## MoGa5 (R-3c)
r2SCAN results
remark: metallic, and in good metals electrons carry most of the heat
K/G: 1.79
longitudinal speed of sound: 4.95 km/s
transverse speed of sound: 2.80 km/s
average speed of sound: 3.11 km/s
T_D: 370 K
glass limit of κ_lat: 0.93 W/mK